{"compound": "Cu2HgSiS2Se2", "space_group": "Fmm2, No. 42", "method": "PBEsol", "remark": "without LO-TO splitting", "ω_max(Γ) [cm⁻¹]": 457}